hafnium zirconium gallium nitride (Hf2ZrGaN) [Cmcm] was studied in r²SCAN, where its imaginary part of the interband dielectric function at 0.5 eV equals 34, its imaginary part of the interband dielectric function at 0.75 eV equals 23, its imaginary part of the interband dielectric function at 1 eV equals 20, its imaginary part of the interband dielectric function at 1.25 eV equals 14, its imaginary part of the interband dielectric function at 1.5 eV equals 15 and its imaginary part of the interband dielectric function at 2 eV equals 17.

Within r²SCAN, BaMg2GeSi [I4mm] is found to have an imaginary part of the interband dielectric function at 3 eV of 19 and an imaginary part of the interband dielectric function at 5 eV of 6.9.

yttrium cobalt silicide (Y3Co2Si7) [Cmmm] was studied in r²SCAN, where its imaginary part of the interband dielectric function at 3 eV equals 18 and its imaginary part of the interband dielectric function at 5 eV equals 10.

Ir2Al9 intermetallic [P21/c] was studied in r²SCAN, where its imaginary part of the interband dielectric function at 3 eV equals 23 and its imaginary part of the interband dielectric function at 5 eV equals 9.6.

Within r²SCAN+rVV10, palladium antimonide (PdSb4) [P21/c] is found to have an imaginary part of the interband dielectric function at 3 eV of 20 and an imaginary part of the interband dielectric function at 5 eV of 6.8.

Within r²SCAN, Pd7SnSb2Te2 [I4/mmm] is found to have an imaginary part of the interband dielectric function at 0.5 eV of 41, an imaginary part of the interband dielectric function at 0.75 eV of 51, an imaginary part of the interband dielectric function at 1 eV of 56, an imaginary part of the interband dielectric function at 1.25 eV of 41, an imaginary part of the interband dielectric function at 1.5 eV of 33 and an imaginary part of the interband dielectric function at 2 eV of 19.

Within r²SCAN, Ti6RhIr intermetallic [Cmmm] is found to have an imaginary part of the interband dielectric function at 0.5 eV of 57, an imaginary part of the interband dielectric function at 0.75 eV of 60, an imaginary part of the interband dielectric function at 1 eV of 59, an imaginary part of the interband dielectric function at 1.25 eV of 38, an imaginary part of the interband dielectric function at 1.5 eV of 34 and an imaginary part of the interband dielectric function at 2 eV of 26.

Within r²SCAN, LaPd4Al8 [I4/mmm] is found to have an imaginary part of the interband dielectric function at 3 eV of 15 and an imaginary part of the interband dielectric function at 5 eV of 8.4.

Within r²SCAN, Ca2AuGe2 [C2/m] is found to have an imaginary part of the interband dielectric function at 0.5 eV of 13, an imaginary part of the interband dielectric function at 0.75 eV of 9.0, an imaginary part of the interband dielectric function at 1 eV of 8.7, an imaginary part of the interband dielectric function at 1.25 eV of 11, an imaginary part of the interband dielectric function at 1.5 eV of 15 and an imaginary part of the interband dielectric function at 2 eV of 15.

Within r²SCAN, VRuRhAl intermetallic [F-43m] is found to have an imaginary part of the interband dielectric function at 0.5 eV of 46, an imaginary part of the interband dielectric function at 0.75 eV of 23, an imaginary part of the interband dielectric function at 1 eV of 25, an imaginary part of the interband dielectric function at 1.25 eV of 27, an imaginary part of the interband dielectric function at 1.5 eV of 29 and an imaginary part of the interband dielectric function at 2 eV of 33.

V6P2N [C2/m] was studied in r²SCAN, where its imaginary part of the interband dielectric function at 0.5 eV equals 85, its imaginary part of the interband dielectric function at 0.75 eV equals 58, its imaginary part of the interband dielectric function at 1 eV equals 42, its imaginary part of the interband dielectric function at 1.25 eV equals 35, its imaginary part of the interband dielectric function at 1.5 eV equals 32 and its imaginary part of the interband dielectric function at 2 eV equals 25.

Li3MgHg2 intermetallic [P-3m1] was studied in r²SCAN, where its imaginary part of the interband dielectric function at 3 eV equals 4.2 and its imaginary part of the interband dielectric function at 5 eV equals 4.0.

Within r²SCAN, CaIrGaSn intermetallic [Amm2] is found to have an imaginary part of the interband dielectric function at 0.5 eV of 50, an imaginary part of the interband dielectric function at 0.75 eV of 39, an imaginary part of the interband dielectric function at 1 eV of 24, an imaginary part of the interband dielectric function at 1.25 eV of 19, an imaginary part of the interband dielectric function at 1.5 eV of 19 and an imaginary part of the interband dielectric function at 2 eV of 13.

Within r²SCAN, BaSr4In2 intermetallic [R-3m] is found to have an imaginary part of the interband dielectric function at 3 eV of 7.3 and an imaginary part of the interband dielectric function at 5 eV of 2.6.

Sr2Zn2Sn intermetallic [C2/m] was studied in r²SCAN, where its imaginary part of the interband dielectric function at 0.5 eV equals 36, its imaginary part of the interband dielectric function at 0.75 eV equals 30, its imaginary part of the interband dielectric function at 1 eV equals 23, its imaginary part of the interband dielectric function at 1.25 eV equals 23, its imaginary part of the interband dielectric function at 1.5 eV equals 21 and its imaginary part of the interband dielectric function at 2 eV equals 16.

TiIrSn intermetallic [F-43m] was studied in r²SCAN, where its imaginary part of the interband dielectric function at 3 eV equals 9.4 and its imaginary part of the interband dielectric function at 5 eV equals 10.

Within r²SCAN, CaY2CBi [P4/mmm] is found to have an imaginary part of the interband dielectric function at 0.5 eV of 19, an imaginary part of the interband dielectric function at 0.75 eV of 13, an imaginary part of the interband dielectric function at 1 eV of 16, an imaginary part of the interband dielectric function at 1.25 eV of 7.0, an imaginary part of the interband dielectric function at 1.5 eV of 8.0 and an imaginary part of the interband dielectric function at 2 eV of 7.4.

IrAuZn2 intermetallic [I4/mmm] was studied in r²SCAN, where its imaginary part of the interband dielectric function at 3 eV equals 9.7 and its imaginary part of the interband dielectric function at 5 eV equals 7.4.

BaCa2Ag9 intermetallic [R-3m] was studied in r²SCAN, where its imaginary part of the interband dielectric function at 3 eV equals 2.3 and its imaginary part of the interband dielectric function at 5 eV equals 4.5.

Within r²SCAN, CaPdSn2 [Cmcm] is found to have an imaginary part of the interband dielectric function at 3 eV of 14 and an imaginary part of the interband dielectric function at 5 eV of 6.4.

Within r²SCAN, TaWMo [I4mm] is found to have an imaginary part of the interband dielectric function at 3 eV of 23 and an imaginary part of the interband dielectric function at 5 eV of 20.

Within r²SCAN, MgPdZn intermetallic [Imma] is found to have an imaginary part of the interband dielectric function at 0.5 eV of 81, an imaginary part of the interband dielectric function at 0.75 eV of 46, an imaginary part of the interband dielectric function at 1 eV of 29, an imaginary part of the interband dielectric function at 1.25 eV of 22, an imaginary part of the interband dielectric function at 1.5 eV of 14 and an imaginary part of the interband dielectric function at 2 eV of 11.

Within r²SCAN, magnesium rhodium gallium silicide (Mg2Rh5GaSi2) [P4/mbm] is found to have an imaginary part of the interband dielectric function at 0.5 eV of 37, an imaginary part of the interband dielectric function at 0.75 eV of 45, an imaginary part of the interband dielectric function at 1 eV of 35, an imaginary part of the interband dielectric function at 1.25 eV of 30, an imaginary part of the interband dielectric function at 1.5 eV of 22 and an imaginary part of the interband dielectric function at 2 eV of 16.

Within r²SCAN, lanthanum copper zinc silicide (La2Cu4ZnSi3) [P-4m2] is found to have an imaginary part of the interband dielectric function at 3 eV of 12 and an imaginary part of the interband dielectric function at 5 eV of 9.3.